Simulation summary

formula; space group; system; theory; remark; result
InGaAsSb; P3m1; -0.5% biaxial strain in the (0001) plane; PBE; -; "DOS near EF (about ±0.2 eV) 0.121 states/eV per atom; total energy per atom referenced to zero strain 0.484 meV per atom; direction-averaged in-plane stress σip (positive for tension) -0.467 GPa"
Hf2BO; R-3m; same cell size and shape as Hf2CO; TPSS; -; "DOS near EF (about ±0.2 eV) 0.290 states/eV per atom; mean carrier speed at the Fermi energy 6.780 10⁵ m/s"
TiZrN; Pmn21; -; r²SCAN; -; DOS near EF (about ±0.2 eV) 0.457 states/eV per atom
CSi7; Amm2; (100) in-plane biaxial strain of -1.2%; r²SCAN; -; "DOS near EF (about ±0.2 eV) 0.066 states/eV per atom; total energy per atom referenced to zero strain 4.149 meV per atom; direction-averaged in-plane stress σip (positive for tension) -3.107 GPa"
gold diantimonide (AuSb2); Fm-3m; -; r2SCAN+D4; doubtful; DOS near EF (about ±0.2 eV) 0.331 states/eV per atom
ordered Zr0.4Ti0.6N; I4/mmm; -; r²SCAN; -; DOS near EF (about ±0.2 eV) 0.406 states/eV per atom
WReO6; P4/mmm; +3% uniaxial strain along [001]; LAK; -; "DOS near EF (about ±0.2 eV) 0.181 states/eV per atom; total energy per atom referenced to zero strain 21.36 meV per atom; longitudinal stress in uniaxial tension (+) or compression (−) 16.50 GPa"
IrPdSi2; Pmn21; -; r²SCAN; -; DOS near EF (about ±0.2 eV) 0.160 states/eV per atom
SnFeMo; P63/mmc; (0001) in-plane biaxial strain of -3%; PBE; -; "DOS near EF (about ±0.2 eV) 0.811 states/eV per atom; largest single-site spin moment (m_max) 1.991 μ_B"
AlB2-type magnesium diboride; -; -; LDA; -; "DOS near EF (about ±0.2 eV) 0.235 states/eV per atom; mean carrier speed at the Fermi energy 8.304 10⁵ m/s"
cubic Laves phase Ni2Ca; -; (001) in-plane biaxial strain of -1.2%; PBE; -; "DOS near EF (about ±0.2 eV) 0.918 states/eV per atom; total energy per atom referenced to zero strain 2.223 meV per atom; direction-averaged in-plane stress σip (positive for tension) -1.782 GPa"
GaScNAs; P3m1; on the lattice of GaAlNAs; PBEsol; -; DOS near EF (about ±0.2 eV) 0.138 states/eV per atom
Ga2Al2N3As; Cm; +3% biaxial strain in the (010) plane; PBEsol; -; DOS near EF (about ±0.2 eV) 0.090 states/eV per atom
WTiZrSi6; P2; (001) in-plane biaxial strain of +1.5%; r²SCAN; -; "DOS near EF (about ±0.2 eV) 0.249 states/eV per atom; total energy per atom referenced to zero strain 8.475 meV per atom; direction-averaged in-plane stress σip (positive for tension) 6.026 GPa"
In2AuPd2Ag; P3m1; +1.6% (11-20) biaxial strain, out-of-plane dimension fixed; PBE; -; DOS near EF (about ±0.2 eV) 0.383 states/eV per atom
Zn2CaGe2; P4/nmm; -; PBEsol; -; DOS near EF (about ±0.2 eV) 0.196 states/eV per atom
Pb3Ge; C2/m; -; PBE; -; DOS near EF (about ±0.2 eV) 0.563 states/eV per atom
Pt3Ru7; Amm2; uniaxial [001] strain of -1.2%; LDA; -; DOS near EF (about ±0.2 eV) 1.010 states/eV per atom
Cu2Co; Fm-3m; -; PBE; -; "DOS near EF (about ±0.2 eV) 1.521 states/eV per atom; spin polarisation in the vicinity of the Fermi level -76.19 %; G_Hill 4.19 GPa; VRH-averaged elastic modulus E 12.40 GPa; elastic constant C11 106.7 GPa; elastic constant C12 104.2 GPa"
ordered AlAs0.5Sb0.5; P-4m2; -; optB88-vdW; -; DOS near EF (about ±0.2 eV) 0.363 states/eV per atom
fcc titanium; -; -; PBEsol; -; "DOS near EF (about ±0.2 eV) 1.640 states/eV per atom; mean carrier speed at the Fermi energy 3.584 10⁵ m/s"
AlBe; P-6m2; pressurized to 4 GPa; r²SCAN; -; "DOS near EF (about ±0.2 eV) 0.366 states/eV per atom; mean carrier speed at the Fermi energy 12.36 10⁵ m/s"
Li2BiNbO6; P4/m; -; WC; -; DOS near EF (about ±0.2 eV) 0.048 states/eV per atom
TiTa2CN2; Pm; -; PBE; -; DOS near EF (about ±0.2 eV) 0.375 states/eV per atom